Calculated properties

Pb3CdSe2STe [Cm]
functional: r2SCAN
ρ: 6.846 g/cc
average nearest-neighbour interatomic distance: 2.703 Å
unit cell dimension a: 8.177 Å
b-axis lattice constant: 10.21 Å
c-axis length: 6.449 Å
lattice parameter β (conventional cell): 108.7 degrees

Ge3ScGaTe6 [R3m]
functional: r2SCAN+rVV10
ρ: 5.949 g/cc
average nearest-neighbour interatomic distance: 2.805 Å
unit cell dimension a: 4.068 Å
c-axis length: 64.17 Å
average Sc-site bond length (6 nearest neighbors): 2.921 Å

ZnGa2SeS3 [Cm]
functional: HSE06
ρ: 4.116 g/cc
average nearest-neighbour interatomic distance: 2.321 Å
unit cell dimension a: 7.412 Å
b-axis lattice constant: 7.505 Å
c-axis length: 6.592 Å
lattice parameter β (conventional cell): 123.3 degrees

elpasolite Cs2LiLaCl6 [Fm-3m]
functional: HSE06
ρ: 3.306 g/cc
average nearest-neighbour interatomic distance: 2.876 Å
unit cell dimension a: 10.79 Å
average La-site bond length (6 nearest neighbors): 2.769 Å
measured: a = 10.724 Å (elpasolite (cubic K2NaAlF6 type), powder X-ray diffraction); Cs2LiLaCl6 (elpasolite, Fm-3m): density = 3.3 g/cm³ (single crystal, Ce-doped)

Cd6SeS5 [P-62m]
functional: HSE06
ρ: 6.010 g/cc
average nearest-neighbour interatomic distance: 2.717 Å
unit cell dimension a: 6.707 Å
c-axis length: 6.481 Å
average Cd-site bond length (6 nearest neighbors): 2.761 Å

Ga3PSb2 [Imm2]
functional: r2SCAN
ρ: 5.214 g/cc
average nearest-neighbour interatomic distance: 2.464 Å
unit cell dimension a: 4.183 Å
b-axis lattice constant: 12.52 Å
c-axis length: 5.884 Å
average Ga-site bond length (4 nearest neighbors): 2.559 Å

HfCu2Rb2S4 [C222]
functional: HSE06
ρ: 4.469 g/cc
average nearest-neighbour interatomic distance: 2.642 Å
unit cell dimension a: 5.769 Å
b-axis lattice constant: 13.51 Å
c-axis length: 5.767 Å
average Cu-site bond length (4 nearest neighbors): 2.426 Å

HgBeMg2S4 [R3m]
functional: PBEsol
ρ: 3.815 g/cc
average nearest-neighbour interatomic distance: 2.329 Å
unit cell dimension a: 3.880 Å
c-axis length: 77.41 Å
average Hg-site bond length (4 nearest neighbors): 2.497 Å

AuKRbSb [P2_1/m]
functional: r2SCAN
ρ: 5.134 g/cc
average nearest-neighbour interatomic distance: 3.128 Å
unit cell dimension a: 6.394 Å
b-axis lattice constant: 6.730 Å
c-axis length: 7.002 Å
lattice parameter β (conventional cell): 107.9 degrees

Mn2CoRu3Sn2 [Fmmm]
functional: r2SCAN
ρ: 9.975 g/cc
average nearest-neighbour interatomic distance: 2.675 Å
unit cell dimension a: 6.287 Å
b-axis lattice constant: 8.657 Å
c-axis length: 8.679 Å
mean separation ⟨d⟩ between cobalt and its 14 closest neighbors: 2.854 Å

InB4P5 [R3m]
functional: r2SCAN
ρ: 3.625 g/cc
average nearest-neighbour interatomic distance: 2.015 Å
unit cell dimension a: 3.167 Å
c-axis length: 49.51 Å
average In-site bond length (4 nearest neighbors): 3.041 Å

Au2CdGeS3Se [Cm]
functional: HSE06
ρ: 6.476 g/cc
average nearest-neighbour interatomic distance: 2.324 Å
unit cell dimension a: 8.220 Å
b-axis lattice constant: 7.952 Å
c-axis length: 7.126 Å
lattice parameter β (conventional cell): 123.9 degrees